Calculated properties

Ge(110) capped by a monolayer of H, one on each topmost Ge, etch step (*Ge)(*GeH)2GeBr + Br2(g) → (*GeH)2GeBr2 + *GeBr (Br2 breaking the Ge-Ge back bond), 1.36 nm² cell / r²SCAN+rVV10 / length of the new Ge-Br bond in the product (shorter of two): 2.36 Å / length of the new Ge-Br bond in the product (longer of two): 2.37 Å